According to DFT (r2SCAN), Pt₆GaAl in P4/mmm, tetragonal has a unscreened plasma energy of free electrons of 4.41 eV, a least unscreened plasma energy over polarisations of 4.33 eV, a lowest plasmon of 21.57 eV, a sunlight absorbed by an opaque piece of 41 %, a daylight through a 10 nm film of 11 % and a width of hyperbolic range of 0.00 eV.